α-cristobalite SiO₂
functional: GGA-PBE
total-energy difference E − E_C2/c: -7.43 meV per atom